r2SCAN with HSE06 band edges predicts that a Ni(Lu) center in LuY3O6 (space group C2, No. 5) (Wyck. 2a, frac. coords. 0 0 0, most defect-favoring growth limit) (remark: further charges may be stable) has a defect formation energy at the valence band maximum (q = +3) of -0.35 eV.